First-principles data

Calculations on substitutional Ni at the Σ5(210)[001] symmetric tilt grain boundary in fcc Cu (boundary area 0.14 nm² per nickel atom, laterally clamped tension normal to the boundary at 0 K, bicrystal with 30 sites, least width 3.6 Å, boundary spacing 12 Å, clean bicrystal length as gauge length, tension counted positive) with GGA-PBEsol (remark: the boundary hardly binds this guest, so it's unlikely to reach this coverage; not fully relaxed) yield a normal stress at 19.5% strain of 14.5 GPa and a normal stress at 21% strain of 14.2 GPa.